DFT results

- amorphous SiO<sub>2</sub> surface model (OH coverage = 4.1 nm⁻²), band of the symmetric C-H stretch of CH3 bonded to Si (2 modes per cell) at the reacting site after the step O-H* + SiMe3(NEt2) → O-SiMe2(NEt2)* + CH4, slab model with a cell area of 1.5 nm²: r2SCAN+rVV10 (remark: such values missed their lab check in r2SCAN+rVV10; one small patch, and a learned potential made the glass; the product may have lower forms) harmonic freq. (intensity-weighted avg.) 3019 cm^-1, anharmonicity-corrected wavenumber (Morse model) 2892 cm^-1, ω<sub>harm</sub> (D in place of H) 2170 cm^-1